Calculated properties

(10-10)-oriented Al6Ni surface (space group No. 148), 10.5 Å thick film by r2SCAN+rVV10 → surface energy 1.28 J/m2
L21 AlRu2Nb by PBEsol+DMFT → largest lasting moment of a d shell in the paramagnet 0.087 μB, largest instantaneous moment of a d shell 1.649 μB
Zn8LaMg4 (space group No. 12), neutral antisite Zn on the Mg sublattice (ZnMg) (site 1 of 2), 26-atom host supercell by hybrid DFT (HSE06) → density of states within about 0.4 eV of the Fermi level 0.239 states/eV per atom
(110)-oriented Au4RhSc5 surface (space group No. 123), 7.0 Å thick film by HSE12s → calculated band gap 0.00 eV
(100)-oriented BiAu2Pd2 surface (space group No. 127), 10.8 Å thick film by hybrid DFT (HSE06) → calculated band gap 0.00 eV
VGa3 (space group I4/mmm), (100) surface, 3.7 Å film by DFT (r2SCAN) → work function 4.61 eV
IrGe4 (space group Ccce), (001) surface, 5.7 Å film by optB88-vdW → work function 4.27 eV
(100)-oriented SnSc3O surface (space group No. 127), 6.2 Å thick film by DFT (r2SCAN) → density of states within about 0.2 eV of the Fermi level 0.862 states/eV per atom
Ge7S3SeTe3 (space group No. 1), neutral vacant Se site (VSe), 70-atom supercell, referenced to the pure elements by DFT (PBEsol) (remark: doubtful) → formation energy 1.59 eV
BaAg2BiP (space group P4/nmm), Au substituting for Ag (4-fold site), 1 in 16 by DFT (r2SCAN) → density of states within about 0.4 eV of the Fermi level 0.238 states/eV per atom
Cu3Ag2 (space group No. 123) by DFT (r2SCAN) → density of states within about 0.2 eV of the Fermi level 0.289 states/eV per atom
Al4Co8Sc3Zr (space group No. 221) by MACE-MPA-0 (machine-learned potential) → formation energy -0.43 eV/atom
Mo4TaTi (space group No. 65) by PBEsol+DMFT → largest lasting moment of a d shell in the paramagnet 0.079 μB, largest instantaneous moment of a d shell 1.746 μB
NiCuC4N4, neutral C-on-N antisite in a sheet, 20-atom cell by MS-B86bl → electron affinity 5.63 eV
(001)-oriented HgCs2Br surface (space group No. 63), 5.2 Å thick film by r2SCAN+SOC → electron affinity 1.71 eV
Rh3RuHf4 (space group No. 139), substitutional Nb impurity at the Hf site (NbHf), 1 of 16 replaced by DFT (r2SCAN) → substitution energy 1.41 eV